Calculated properties

monoclinic Ti4CN (#14) | phonons alone in r2SCAN, at 300 K | electron λ_mfp (300 K, r2SCAN, any SOC correction applied): 5.0 nm | phonon contribution to the electrical resistivity at 300 K at the r2SCAN level, with any spin-orbit coupling (SOC) correction included: 29.86 micro-ohm cm
orthorhombic SrCa2Zn4 (#71) | phonons alone in r2SCAN, at 300 K | electron λ_mfp (300 K, r2SCAN, any SOC correction applied): 5.1 nm | phonon contribution to the electrical resistivity at 300 K at the r2SCAN level, with any spin-orbit coupling (SOC) correction included: 28.51 micro-ohm cm
tetragonal La2Pd4Si3P (#99) | phonons alone in r2SCAN, at 300 K | electron λ_mfp (300 K, r2SCAN, any SOC correction applied): 6.2 nm | electron-phonon resistivity ρe-ph at T = 300 K: 24.23 micro-ohm cm
hexagonal Sc3Ir3Ge2B (#189) | the Boltzmann equation for a metal (on r2SCAN's electron-phonon coupling, with PBEsol's spin-orbit correction) | electron λ_mfp (300 K, r2SCAN, any SOC correction applied): 4.4 nm | phonon contribution to the electrical resistivity at 300 K at the r2SCAN level, with any spin-orbit coupling (SOC) correction included: 30.39 micro-ohm cm | r2SCAN resistivity of a square wire of width 8 nm at 300 K, including any spin-orbit correction: 12.3 micro-ohm cm | r2SCAN Drude scattering time τ of electrons at 300 K, including any SOC correction: 7.0 fs | electrical resistivity anisotropy ratio (max/min): 21.23 | smallest principal value of the phonon-limited resistivity tensor at 300 K: 11.09 micro-ohm cm
orthorhombic Ta3VRu2 (#65) | the Boltzmann equation for a metal (on r2SCAN's electron-phonon coupling, with PBEsol's spin-orbit correction) | electron λ_mfp (300 K, r2SCAN, any SOC correction applied): 7.8 nm | phonon contribution to the electrical resistivity at 300 K at the r2SCAN level, with any spin-orbit coupling (SOC) correction included: 39.16 micro-ohm cm | r2SCAN resistivity of a square wire of width 8 nm at 300 K, including any spin-orbit correction: 62.2 micro-ohm cm | electron momentum relaxation time at 300 K (Drude model): 16.9 fs | maximum-to-minimum directional resistivity ratio from r2SCAN with any spin-orbit coupling correction: 1.15 | phonon-limited resistivity at 300 K along the most conductive direction (r2SCAN, with any spin-orbit correction): 36.93 micro-ohm cm
tetragonal ZrRh2Cu (#123) | phonons alone in r2SCAN, at 300 K | electron λ_mfp (300 K, r2SCAN, any SOC correction applied): 7.9 nm | phonon contribution to the electrical resistivity at 300 K at the r2SCAN level, with any spin-orbit coupling (SOC) correction included: 19.23 micro-ohm cm
TbCu4Al8 (I4/mmm) | phonons alone in r2SCAN, at 300 K | electron λ_mfp (300 K, r2SCAN, any SOC correction applied): 13.8 nm | electron-phonon resistivity ρe-ph at T = 300 K: 13.47 micro-ohm cm
Ba2PtGe3 (Fmmm) | the Boltzmann equation for a metal (on r2SCAN's electron-phonon coupling, with PBEsol's spin-orbit correction) | electron λ_mfp (300 K, r2SCAN, any SOC correction applied): 3.2 nm | electron-phonon resistivity ρe-ph at T = 300 K: 132.53 micro-ohm cm | r2SCAN resistivity of a square wire of width 8 nm at 300 K, including any spin-orbit correction: 134.2 micro-ohm cm | r2SCAN Drude scattering time τ of electrons at 300 K, including any SOC correction: 7.9 fs | maximum-to-minimum directional resistivity ratio from r2SCAN with any spin-orbit coupling correction: 4.24 | phonon-limited resistivity at 300 K along the most conductive direction (r2SCAN, with any spin-orbit correction): 93.83 micro-ohm cm